According to HSE06 ΔSCF on r²SCAN geometries, a Zn atom (neighbours O at 1.89, 1.97, 1.97 and 2.05 Å; nearest metal Zn at 2.77 Å) in low-density non-crystalline InGaZnO4 (mass density 5.24 g/cm³) (non-defective cell, melt-quench realization 1) (remark: not checked against measurements; a learned potential made the glass) has a Zn 2p chemical shift in binding energy, referenced to the average of all Zn sites in the defect-free film of 0.11 eV.